DFT results

[MS-PBEl] Ba₂In₂O₅ (Ima2, orthorhombic), aluminum substituting for indium (Al_In) (4-fold site), 1/8 substitution (remark: doubtful: it includes the strain energy of another functional's geometry): substitution energy = -3.89 eV